DFT-LDA predicts that MoWGe₂Si₂ in C2/m (2 + 2 superlattice) has a mean W–neighbor distance (10 nearest neighbors) of 2.645 Å and a mean Mo–neighbor distance (10 nearest neighbors) of 2.642 Å.